Calculations on a lanthanum-for-barium substitution (LaBa) in Ba₂MgMoO₆ in No. 225 (at the chemical potential limit most favorable to the defect) with r2SCAN with HSE06 band edges (remark: further charges may be stable) yield a formation energy (charge +1, Fermi level at VBM) of -2.87 eV and a formation energy (charge 0, Fermi level at VBM) of 0.01 eV.
Calculations on antisite titanium on the tin sublattice (TiSn) in ilmenite-type TiSnO₃ (at the chemical potential limit most favorable to the defect) with r2SCAN+rVV10 with HSE06 band edges (remark: further charges may be stable) yield a formation energy (charge +2, Fermi level at VBM) of 0.09 eV.